compound; symmetry; case; method; a-axis lattice constant [Å]; c-axis lattice parameter [Å]; density ρ [g cm⁻³]; ⟨d_NN⟩ [Å]; smallest first-neighbour distance of cobalt [Å]; distance from Co to its farthest first-shell neighbor [Å]
rhombohedral CoPd; R-3m; +0.75% uniaxial strain along [0001]; DFT-PBE; 2.675; 12.98; 10.23; 2.659; 2.659; 2.675